First-principles data

SrZrPI [R3m], (11-20) surface, 8.1 Å film / HSE12 (remark: doubtful) / E_vac − E_CBM 1.95 eV
RhBi2 [P21/c], (001) surface, 12.3 Å film / hybrid DFT (HSE06) / electronic density of states near the Fermi level (within about 0.2 eV) 0.385 states/eV per atom
HfAu4Ga, (100) slab, film thickness ca. 7 Å, Miller indices {110} in the underlying tetragonal lattice, Ni substitution at the outermost Au positions / DFT (r2SCAN) (remark: doubtful) / electronic density of states near the Fermi level (within about 0.2 eV) 0.663 states/eV per atom
B5PAs3Sb [R3m, No. 160], (11-20) surface plane, 6.8 Å thin film / r2SCAN+D3(BJ)-ATM (remark: doubtful: it includes the strain energy of another functional's geometry) / surface formation energy 1.54 J/m2